crystal & system & method & remark & result \\
\hline
am-InGaZnO$_{4}$ & O atom (bonded to 4 In at 2.14 to 2.40 Å), pristine structure from quench run 8 & HSE06 on r2SCAN geometries & such values missed their lab check; a learned potential made the glass & nuclear quadrupole coupling constant C_Q of ¹⁷O -1.95 MHz \\
In-Ga-Zn oxide (amorphous, 2:1:3 metal atomic ratio) & O atom (bonded to 1 In and 3 Zn at 1.96 to 2.18 Å), pristine structure from quench run 2 & LAK on r2SCAN geometries & such values missed their lab check; a learned potential made the glass & nuclear quadrupole coupling constant C_Q of ¹⁷O -2.94 MHz \\
In-Ga-Zn oxide (amorphous, 3:1:2 metal atomic ratio) & O atom (bonded to 3 In and 1 Ga at 1.95 to 2.27 Å), pristine structure from quench run 7 & r2SCAN with semicore states & such values missed their lab check; a learned potential made the glass & nuclear quadrupole coupling constant C_Q of ¹⁷O 3.28 MHz \\
In-Ga-Zn oxide (amorphous, 2:2:1 metal atomic ratio) & O atom (bonded to 2 In, 1 Ga and 1 Zn; 3.93 Å from the defect) at interstitial H (charge +1; as a hydroxyl; nearest metals Ga at 2.5 Å, Ga at 2.5 Å, In at 2.6 Å, Ga at 2.7 Å and In at 3.1 Å) & r²SCAN & such values missed their lab check; a learned potential made the glass; the sign means little, as η is near 1 & nuclear quadrupole coupling constant C_Q of ¹⁷O 3.17 MHz; quadrupolar asymmetry parameter η$_{Q}$ 0.92 \\
In-Ga-Zn oxide (amorphous, 1:3:2 metal atomic ratio) & O atom (bonded to 1 In, 2 Ga and 1 Zn at 1.88 to 2.30 Å), pristine structure from quench run 3 & LAK on r2SCAN geometries & such values missed their lab check; a learned potential made the glass & nuclear quadrupole coupling constant C_Q of ¹⁷O -1.93 MHz \\
amorphous In-Ga-Zn oxide (In:Ga:Zn = 5:1:3) & O atom (bonded to 3 In and 1 Zn; 2.91 Å from the defect) at interstitial H (charge -1; as H on metal; nearest metals In at 1.8 Å, In at 2.1 Å, Zn at 2.3 Å, In at 3.2 Å and In at 3.3 Å) & HSE06 on r2SCAN geometries & such values missed their lab check; a learned potential made the glass; usually not the lowest form at this charge; includes a lasting rearrangement of the glass; the sign means little, as η is near 1 & nuclear quadrupole coupling constant C_Q of ¹⁷O 1.50 MHz \\
amorphous Ga2O3 & O atom (bonded to 3 Ga at 1.84 to 1.90 Å), defect-free, quenched sample 4 & r2SCAN with semicore states & such values missed their lab check; a learned potential made the glass & nuclear quadrupole coupling constant C_Q of ¹⁷O 6.18 MHz \\
In-Ga-Zn oxide (amorphous, 5:1:6 metal atomic ratio) & O atom (bonded to 4 Zn; 3.49 Å from the defect) at an O vacancy (charge +2; the missing O was bonded to 2 In and 2 Zn; nearest metals Zn at 2.0 Å, Zn at 2.4 Å, In at 2.4 Å, In at 2.7 Å and Zn at 3.0 Å) & LAK on r2SCAN geometries & such values missed their lab check; a learned potential made the glass & nuclear quadrupole coupling constant C_Q of ¹⁷O -3.42 MHz \\
amorphous In-Ga-Zn oxide (In:Ga:Zn = 2:1:1) & O atom (bonded to 1 In, 1 Ga and 1 Zn; 2.92 Å from the defect) at interstitial H (charge +1; as a hydroxyl; nearest metals In at 2.6 Å, Ga at 2.6 Å, In at 2.6 Å, Ga at 2.6 Å and In at 2.9 Å) & HSE06 on r2SCAN geometries & such values missed their lab check; a learned potential made the glass; includes a lasting rearrangement of the glass & nuclear quadrupole coupling constant C_Q of ¹⁷O 6.37 MHz \\
In-Ga-Zn oxide (amorphous, 3:2:1 metal atomic ratio) & O atom (bonded to 2 In and 1 Ga; 3.00 Å from the defect) at an O vacancy holding one H (charge -1; as H on metal; the missing O was bonded to 2 In, 1 Ga and 1 Zn; nearest metals Ga at 2.1 Å, In at 2.1 Å, Zn at 2.4 Å, In at 2.5 Å and In at 3.6 Å) & r²SCAN & such values missed their lab check; a learned potential made the glass; metals trap two of the electrons, and in HSE06 such forms are almost never as stable as charge +1; includes a lasting rearrangement of the glass & nuclear quadrupole coupling constant C_Q of ¹⁷O 5.02 MHz; quadrupolar asymmetry parameter η$_{Q}$ 0.28 \\
indium gallium oxide (amorphous, 2 In per 1 Ga) & O atom (bonded to 2 In and 1 Ga; to 1 In and 2 Ga without the defect; 3.68 Å from the defect) at an O vacancy (charge +2; the missing O was bonded to 1 In and 2 Ga; nearest metals Ga at 2.3 Å, Ga at 2.4 Å, In at 2.4 Å, Ga at 3.1 Å and Ga at 3.1 Å) & HSE06 on r2SCAN geometries & such values missed their lab check; a learned potential made the glass; the structure isn't a minimum in HSE06; includes a lasting rearrangement of the glass & nuclear quadrupole coupling constant C_Q of ¹⁷O 6.17 MHz \\
amorphous In-Zn oxide (In:Zn = 1:2) & O atom (bonded to 2 In and 1 Zn; 3.78 Å from the defect) at interstitial H (charge +1; as a hydroxyl; nearest metals Zn at 2.5 Å, In at 2.5 Å, In at 2.7 Å, In at 2.7 Å and In at 2.8 Å) & LAK on r2SCAN geometries & such values missed their lab check; a learned potential made the glass & nuclear quadrupole coupling constant C_Q of ¹⁷O 4.18 MHz \\
amorphous In-Ga oxide (In:Ga = 3:1) & O atom (bonded to 4 In; 3.73 Å from the defect) at interstitial H (charge -1; as H on metal; nearest metals In at 1.8 Å, In at 2.0 Å, Ga at 2.8 Å, In at 3.0 Å and Ga at 3.7 Å) & LAK on r2SCAN geometries & such values missed their lab check; a learned potential made the glass; usually not the lowest form at this charge & nuclear quadrupole coupling constant C_Q of ¹⁷O -1.49 MHz \\
am-In$_{2}$O$_{3}$ & O atom (bonded to 4 In; 3.93 Å from the defect) at an O vacancy holding two H (charge +2; as one H on metal and a hydroxyl; the missing O was bonded to 4 In; nearest metals In at 2.0 Å, In at 2.3 Å, In at 2.4 Å, In at 3.0 Å and In at 3.7 Å) & HSE06 on r2SCAN geometries & such values missed their lab check; a learned potential made the glass & nuclear quadrupole coupling constant C_Q of ¹⁷O 2.75 MHz \\
In-Ga-Zn oxide (amorphous, 4:2:3 metal atomic ratio) & O atom (bonded to 2 In and 1 Zn; 3.30 Å from the defect) at interstitial H (charge +1; as a hydroxyl; nearest metals Ga at 2.5 Å, In at 2.5 Å, In at 2.6 Å, Ga at 2.7 Å and In at 2.8 Å) & LAK on r2SCAN geometries & such values missed their lab check; a learned potential made the glass & nuclear quadrupole coupling constant C_Q of ¹⁷O 3.35 MHz \\
indium gallium oxide (amorphous, 1 In per 1 Ga) & O atom (bonded to 2 In and 1 Ga at 1.86 to 2.24 Å), pristine structure from quench run 3 & r²SCAN & such values missed their lab check; a learned potential made the glass & nuclear quadrupole coupling constant C_Q of ¹⁷O 5.63 MHz; quadrupolar asymmetry parameter η$_{Q}$ 0.17 \\
amorphous In-Ga-Zn oxide (In:Ga:Zn = 1:1:4) & O atom (bonded to 1 Ga and 2 Zn; 3.77 Å from the defect) at interstitial H (charge +1; as a hydroxyl; nearest metals Ga at 2.5 Å, Zn at 2.5 Å, Zn at 2.6 Å, Zn at 2.7 Å and In at 2.8 Å) & LAK on r2SCAN geometries & such values missed their lab check; a learned potential made the glass & nuclear quadrupole coupling constant C_Q of ¹⁷O 4.15 MHz \\
indium zinc oxide (amorphous, 1 In per 3 Zn) & O atom (bonded to 1 In and 3 Zn; 1.64 Å from the defect) at interstitial H (charge +1; as a hydroxyl; nearest metals Zn at 2.1 Å, Zn at 2.4 Å, In at 2.6 Å, In at 2.7 Å and Zn at 2.7 Å) & r²SCAN & such values missed their lab check; a learned potential made the glass; includes a lasting rearrangement of the glass & nuclear quadrupole coupling constant C_Q of ¹⁷O -3.74 MHz; quadrupolar asymmetry parameter η$_{Q}$ 0.21 \\
In-Ga-Zn oxide (amorphous, 1:3:6 metal atomic ratio) & O atom (bonded to 1 In, 2 Ga and 1 Zn at 1.81 to 2.32 Å), pristine structure from quench run 2 & HSE06 on r2SCAN geometries & such values missed their lab check; a learned potential made the glass & nuclear quadrupole coupling constant C_Q of ¹⁷O -4.42 MHz \\
gallium zinc oxide (amorphous, 1 Ga per 1 Zn) & O atom (bonded to 3 Ga; 3.99 Å from the defect) at interstitial H (charge +1; as a hydroxyl; nearest metals Ga at 2.2 Å, Zn at 2.4 Å, Zn at 2.5 Å, Zn at 2.6 Å and Ga at 2.7 Å) & HSE06 on r2SCAN geometries & such values missed their lab check; a learned potential made the glass & nuclear quadrupole coupling constant C_Q of ¹⁷O 4.84 MHz \\